Calculated properties

crystal & space group & case & functional & work function [eV] \\
\hline
Nb3S4 & P-3m1, #164 & 2D slab, thickness of 2 layers & HSE06+D3(BJ) & 5.81 \\